Computed values

According to DFT-HSE06, potassium aluminum molybdate (KAlMo2O8) (space group P-3m1, no. 164) has a calculated least direct gap of 5.60 eV, a density of 3.31 g/cm³ and an energy above competing phases of -22 meV/atom. In the lab, it shows a density of 3.42 g/cm³ (directly measured density). At the HSEsol level, Li2BaAs2 (space group I4/mmm, no. 139) shows a calculated band gap of 0.57 eV. At the DFT-PBE level, La2ZnRhO6 (space group P21/c) shows a density of 7.04 g/cm³, an energy above competing phases of 3 meV/atom, a cohesive energy of 5.64 eV/atom and a states at Fermi level of 0.62 per eV per atom. At the DFT-PBE level, KTcCuH9 (space group Amm2, no. 38) shows a calculated band gap of 2.60 eV. According to DFT-r2SCAN, NaPb2IO6 (space group P21/c, no. 14) has a calculated least direct gap of 3.53 eV. According to r2SCAN+rVV10, CoSe (space group F-43m) has a formation energy of -0.27 eV/atom. In experiments on CoSe (P63/mmc), the formation enthalpy is -14.6 kcal/mol, or -0.317 eV/atom (298 K). At the DFT-r2SCAN level, strontium nickelate (SrNiO3) (space group Pnma, no. 62) shows a formation energy of -1.95 eV/atom. According to r2SCANh, HgSi2O5 (space group C2, no. 5) has a calculated band gap of 4.80 eV.